First-principles data

[r2SCAN+rVV10] clean (010)-oriented NiSi surface (Pnma convention, b shorter than a and c), C atom (bonded to 3 F, and to Si of the surface) of intact adsorbed CF3, coverage 0.89 per nm² (remark: the thin slab distorts; the surface is metastable, as it has a lower form; at best metastable, as a reacted form is lower): shortest bond length C-F = 1.35 Å, longest bond length C-F = 1.36 Å, bond length C-Si (to the surface) = 1.96 Å, height above the adsorbate-free surface's top heavy atom = 1.9 Å